Calculated properties

Within DFT-PBE, monoclinic FeCoB2 (P2_1/m, monoclinic) (+0.75% uniaxial strain along [010]) is found to have a longest distance from B to its first shell of neighbours of 1.827 Å and a mean transverse strain of -0.278 %.

Within DFT-PBEsol, InGaAsSb (Pmm2) (-0.75% biaxial strain in the (001) plane) is found to have a lowest optical phonon at the zone centre (negative if imaginary) of 46.23 cm⁻¹.

Within DFT-PBEsol, hexagonal HfNb5N6 (P-6m2, hexagonal) (+2.4% uniaxial strain along [11-20]) is found to have a lattice constant a of 2.982 Å, a lattice constant c of 16.42 Å, a density of 9.404 g/cm³, a mean distance to the nearest neighbour of 2.186 Å, a shortest distance from Nb to its first shell of neighbours of 2.169 Å and a longest distance from Nb to its first shell of neighbours of 2.222 Å.

Sr3Zr2TiO9 (Cmmm) (+1.5% shear strain between [010] and [100]) was studied in AM05, where its mean electron effective mass equals 0.62 electron masses.

cubic K2SnBr6 was studied in DFT-PBE, where its lattice constant a equals 10.85 Å, its density equals 3.514 g/cm³, its mean distance to the nearest neighbour equals 2.910 Å, its shortest distance from Sn to its first shell of neighbours equals 2.645 Å and its longest distance from Sn to its first shell of neighbours equals 2.645 Å. Experimentally, it has a = 10.5 Å (J1_1 (K2PtCl6 type), diffraction). Experimentally, K2SnBr6 (phase not stated) has a density of 3.783 g/cm³.

trigonal Al3PAs2 (P3m1, trigonal) was studied in DFT-PBEsol, where its theoretical smallest direct gap equals 2.102 eV.

CuAlTe2 (Amm2) was studied in r2SCAN+D3(BJ)-ATM, where its density of states within about 0.2 eV of the Fermi level equals 0.211 states/eV per atom and its mean Fermi velocity equals 9.192 10⁵ m/s.

Within HSE06@PBE, monoclinic LaYTaNbO8 (P2, monoclinic) (+1.5% biaxial strain in the (001) plane) is found to have a theoretical band gap of 5.48 eV.

orthorhombic MgFe2P (Pnma, orthorhombic) was studied in DFT-PBE, where its lattice constant a equals 6.587 Å, its lattice constant b equals 6.497 Å and its lattice constant c equals 4.879 Å.

Within DFT-r2SCAN, Ge2TeSe (Pmc21) (remark: doubtful: it includes the strain energy of another functional's geometry) is found to have a formation energy of -0.07 eV per atom.

rhombohedral CsSr4 (R-3m, rhombohedral) was studied in DFT-r2SCAN, where its formation energy equals 0.07 eV per atom.

tetragonal PbCuTiO4 (I4mm, tetragonal) was studied in DFT-PBE, where its density equals 6.985 g/cm³, its mean distance to the nearest neighbour equals 2.044 Å, its lattice constant a equals 3.683 Å, its lattice constant c equals 13.41 Å and its mean distance from the Pb site to its 8 nearest neighbours equals 2.872 Å.